| Crystal | Space group | Case | Theory | Remark | Result |
|---|---|---|---|---|---|
| substitutional nitrogen impurity (N_O) in an amorphous oxide of In and Zn in the atomic ratio 1:5 | - | at an O site originally bonded to Zn at 2.02 Å, Zn at 2.04 Å, Zn at 2.05 Å, In at 2.30 Å | HSE06 | a learned potential made the glass; not checked against measurements, and a related check on crystals missed; one site in one model | energy change on filling the oxygen vacancy from ½N2 (charge 0 before and -1 after, Fermi level at the conduction band edge, negative if favourable) 0.08 eV; energy change on filling the oxygen vacancy from ½N2 (charge +2 before and -1 after, Fermi level at the conduction band edge, negative if favourable) 0.26 eV |
| clean amorphous InGaZnO4 surface | - | Cl atom (bonded to Al, and to In of the surface) of intact adsorbed AlCl3, coverage 0.86 per nm² | r²SCAN+rVV10 | one small patch, and a learned potential made the glass | d(Cl–Al) 2.34 Å; chlorine–indium bond distance to the surface 2.59 Å; height h above the top non-H atom of the adsorbate-free slab 0.7 Å |
| bare TiN(100) | - | reaction [C5H4N]* + Ru(PhEt)(Et-chd) → [C5H4N]Ru(PhEt)* + Et-chd (Ru(PhEt)(Et-chd) = (1-ethyl-1,4-cyclohexadiene)(ethylbenzene)ruthenium) at a full inhibitor layer of pyridine (bound by pyridine → C5H4N* + ½ H2; 4.5 per nm²), 1.78 nm² cell, gas at 10 Pa | transition-state theory on rev-vdW-DF2//r²SCAN+rVV10 | not checked against measurements; from a constrained structure, not a true saddle; its electronic state is in doubt; with estimated vibrations | Arrhenius activation energy Ea with the adsorbed state as initial state, T = 250 °C 6.20 eV; base-10 logarithm of the unimolecular rate constant from the adsorbed state in s⁻¹ at 250 °C -45.9 |
| non-crystalline SiO2 with 4.1 surface OH groups per square nanometer | - | reaction O-[C3H9Si]* + HfI4 → O-HfI3* + [C3H9Si]I at a full inhibitor layer of (dimethylamino)trimethylsilane (bound by SiMe3(NMe2) + H* → SiC3H9* + C2H7N; 2.8 per nm²), 1.45 nm² cell, gas at 10 Pa | transition-state theory on rev-vdW-DF2//r²SCAN+rVV10 | not checked against measurements; one patch of a glass that a learned potential made; the slab has a lower form; with estimated vibrations | base-10 logarithm of the unimolecular rate constant from the adsorbed state in s⁻¹ at 250 °C -6.8 |
| amorphous CaMgSi2O6 with one added Li atom | - | charge +1, mean over cells | DD-PBE0 on r²SCAN geometries | not checked against measurements; a learned potential made the glass | activation barrier for moving 10 Å from the ground-state site 1.16 eV |
| gold–mercury neutral-atom pair in isolation | - | lowest electronic state found, spin-unrestricted | scalar-relativistic PBE0 | unlike r2SCAN's | net number of unpaired electrons at 0.45 Å 3 |
| amorphous Zr2Al2O7 with one added Mo atom | - | charge +2, mean over cells' lowest sites | r2SCAN | this method missed its lab check; a learned potential made the glass | shortest interatomic distance from Mo 2.04 Å |
| vacuum-separated HfO2 (-111) slab containing 5 cation layers and constructed from the monoclinic structure (space group P21/c) | - | in-plane lattice relaxed, with areas as cut, bare | r²SCAN+rVV10 | not checked against measurements | average bond length in cation layer 1 from the surface (averaged over both surfaces) 2.100 Å; average bond length in cation layer 2 from the surface (averaged over both surfaces) 2.119 Å; average bond length in cation layer 3 from the surface (averaged over both surfaces) 2.119 Å |
| fluorinated (0001) surface of wurtzite ZnO (5.6 bridging fluorine atoms per nm²) after exchanging 2.8 oxygen atoms per nm² for 2 fluorine atoms apiece | - | reaction O(surface) + 2 HF(g) → 2 F(surface) + H2O(g), 1.08 nm² cell | r²SCAN+rVV10 | not checked against measurements; a rebuilt layer, which a real surface needn't reach; the polar slab has an unscreened field | integral reaction energy at this coverage, averaged from zero coverage -1.83 eV; mean ΔE_rxn from 1.9 nm⁻² up to this coverage -1.78 eV |
| the reaction cyclo[CH2CHCHCHCHCH]* → C6H6* + H* on Ir(111) | - | - | rev-vdW-DF2 | this method missed its lab check | transition-state energy relative to the adsorbed reactant 0.44 eV |
| Pd adatom on free-standing 1H-MoSe2 monolayer with a Mo monovacancy | - | where it lands | r²SCAN+rVV10 | - | net Bader charge of Pd 0.15 e; Hirshfeld spin moment of Pd 0.00 Bohr magnetons; total magnetic moment 0 Bohr magnetons; minimum Pd–Se distance 2.43 Å; minimum Pd–Mo distance 2.90 Å |
| As7 Ca2 Ni12 | No. 174 | r2SCAN structure | HSE06 | - | ballistic conductance per unit area across the (0001) plane 0.623 ×10¹⁵ S/m²; ballistic conductance per unit area across the (10-10) plane 0.295 ×10¹⁵ S/m²; ballistic conductance per unit area across the (11-20) plane 0.292 ×10¹⁵ S/m²; ballistic conductance per unit area across the (10-11) plane 0.577 ×10¹⁵ S/m² |